With r2SCAN, we obtain for trigonal Co$_2$GaGe$_2$(01$\bar{1}$1) (space group No. 164) (nonmagnetic calculation) a work function of 4.62 eV.